Computed values

We ran DFT (r2SCAN) on interstitial carbon near the interface between amorphous Al$_2$O$_3$ and the underlying amorphous InGaZn$_4$O$_7$ (1.3 Å into the amorphous Al2O3 from interface 2, bonded to 2 O + 1 Zn at charge +2, bonded to 1 Al + 1 In + 2 O at charge 0) (remark: one site in one model; shallow levels aren't counted; its depth differs with its charge) and found that its most stable charge state over the full E$_F$ range of the a-InGaZn$_4$O$_7$ bandgap is 2 e. We ran r²SCAN + one-dimensional multiphonon theory with HSE06 coupling on Mn on Al's site in wurtzite AlN [P63mc] (net spin 4 μB at charge 0 and 5 μB at charge -1) (remark: other routes probably dominate; such values missed their lab check badly, and real capture can be far faster) and found that its σ$_n$(T = 300 K) for direct multiphonon capture of an electron at a defect of charge 0 is 2.8e-24 cm². We ran r²SCAN ΔSCF on r²SCAN+rVV10 geometries on a surface Hf atom (bonded to 6 O, and to Cl of the adsorbate; 1.6 Å below the adsorbate-free surface's top heavy atom; one of 2 alike) beside intact adsorbed AlMeCl2 on hydroxylated monoclinic HfO2(-111), with 2.3 terminal OH and 2.3 bridging OH per nm² (coverage 0.76 per nm²) (remark: its lab check passed, but had no case like this; its calibration, in a metal, may not carry over; a bond of the surface opens; less sure for a transition metal in a compound) and found that its Hf 4f7/2 binding energy (referenced to the vacuum level of the adsorbate-free surface, calibrated to one measured line) is 21.50 eV. When Cl on C's site next to vanadium (V, which isn't a vacancy) on Si's site in 4H-SiC [P63mc] (4H polytype, charge +2, spin 1, on the quasi-cubic site of C and the quasi-cubic site of Si, about C3v symmetry, nucleus: V with 4 C at 1.98 to 2.41 Å and 1 Cl at 2.35 Å, part of the defect and with the most spin) is calculated with r²SCAN on HSE06 geometries, the net spin within the atom's Voronoi cell is 1.715 electrons. When the gas-phase reaction Ru(C2H5)Cp(CO)2 + SiCl(OSiH3)3 → Ru(C2H5)Cl(CO)2 + Si(OSiH3)3(cyclo[CHCHCHCHCH]) (second reactant: a molecular model of a chloride; surface modeled: silica) is calculated with PW6B95-D3(BJ)//ωB97X-D3(BJ) (remark: not checked against measurements), the Δ‡H at 298 K (singlet PES, referenced to separated reactants) is 185.8 kJ/mol. We ran r²SCAN with HSE06 band edges on the $\mathrm{Ru_{i}}$ defect in rhombohedral barium titanate [R3m] (remark: a lower state may be missing; a further charge may be stable; a charge may not be stable; the carriers may be the host's own) and found that its maximum stable charge state, q$_{max}$ is 6 e. When interstitial Ag in alpha-Al2O3 [R-3c] (net spin 0 μB at charge +1 and 1 μB at charge 0) is calculated with DD-r²SCAN (remark: the same atoms are lower as another defect; one charge is never the lowest (negative U)), the offset ΔQ of the potential energy curve minima for charge states +1 and 0 is 4.28 amu^½ Å and the maximum atomic displacement between charge states +1 and 0 is 0.32 Å. When PtAl$_2$ (platinum dialuminide) [Fm-3m] (fluorite structure, hydrostatically stretched to 2 GPa tension then sheared on (001) along [110], all other stresses relaxed, zero strain and stress at the stretched state) is calculated with DFT (r2SCAN) (remark: past the first instability in r2SCAN), the strain enthalpy at 14% shear strain is 50.7 meV/atom, the strain enthalpy at 17.5% shear strain is 77.0 meV/atom, the strain enthalpy at 21% shear strain is 106.5 meV/atom, the strain enthalpy at 24.5% shear strain is 140.2 meV/atom, the strain enthalpy at 28% shear strain is 177.6 meV/atom and the strain enthalpy at 31.5% shear strain is 218.5 meV/atom. We ran DFT (r2SCAN) on an O atom (bonded to 3 Ga; 3.58 Å from the defect) at an O vacancy (charge +2; the missing O was bonded to 3 Ga; nearest metals Ga at 2.4 Å, Ga at 2.7 Å, Ga at 2.8 Å, Ga at 3.0 Å and Ga at 3.0 Å) in amorphous Ga$_2$O$_3$ (remark: not checked against measurements; a learned potential made the glass; without the cell's charged background, about 0.2 eV higher per unit of positive charge; with the core hole its sign may differ) and found that its O 1s binding energy shift in the initial-state approximation, relative to the O mean in the pristine film is 0.56 eV and its change in the atom's initial-state O 1s binding energy on introducing the defect is -0.13 eV. We ran DFT (r2SCAN) on a Zn atom (bonded to 5 O; 3.31 Å from the defect) at an O vacancy (charge +2; the missing O was bonded to 1 In, 1 Ga and 1 Zn; nearest metals Ga at 1.8 Å, Zn at 2.1 Å, In at 2.4 Å, Zn at 3.3 Å and In at 3.4 Å) in a-InGaZnO (In:Ga:Zn = 5:1:3) (remark: such values missed their lab check; a learned potential made the glass; the sign means little, as η is near 1) and found that its C_Q(⁶⁷Zn) is -22.7 MHz and its quadrupolar asymmetry parameter η$_Q$ is 0.92. We ran DFT (r2SCAN) on an O atom (bonded to 2 In and 1 Zn; to 3 In and 1 Zn without the defect; 2.66 Å from the defect) at interstitial H (charge -1; as a hydroxyl; nearest metals Zn at 2.6 Å, In at 2.7 Å, In at 3.0 Å, In at 3.1 Å and In at 3.1 Å) in a-InGaZnO (In:Ga:Zn = 2:1:1) (remark: not checked against measurements; a learned potential made the glass; metals trap two of the electrons, and in HSE06 such forms are almost never as stable as charge +1; includes a lasting rearrangement of the glass; without the cell's charged background, about 0.2 eV higher per unit of positive charge; with the core hole its sign may differ) and found that its O 1s binding energy shift in the initial-state approximation, relative to the O mean in the pristine film is -0.11 eV and its change in the atom's initial-state O 1s binding energy on introducing the defect is -0.39 eV. When the reaction Si-H + HBr → Si-Br + H2 of one molecule with one Si-H bond in hydrogenated amorphous silicon, with 10% H (modelled as H12Si108) (at one 1.49 Å bond picked for a low transition state, with the attacked Si bonded to H at 1.49, Si at 2.37, Si at 2.42 and Si at 2.48 Å, and the leaving H to 1 Si) is calculated with r²SCAN+rVV10 (remark: this method missed its lab check on reaction energies; a learned potential made the glass; some cells of the glass have a lower form), the energy change on reaction (starting from the free gas and the empty glass, by-product lost to the gas phase, negative if energetically favoured) is -0.90 eV.